{"compound": "beta-gallium(II) sulfide", "space_group": "P63/mmc", "method": "PBE+D3(BJ)", "lattice constant a [Å]": 3.591, "lattice constant c [Å]": 15.45, "density [g/cm³]": 3.920, "mean distance to the nearest neighbour [Å]": 2.341, "shortest distance from S to its first shell of neighbours [Å]": 2.341, "longest distance from S to its first shell of neighbours [Å]": 2.341, "measured": "a = 3.59, c = 15.49 Å (hexagonal, layered), density = 3.86 g/cm³ (hexagonal (lamellar))"}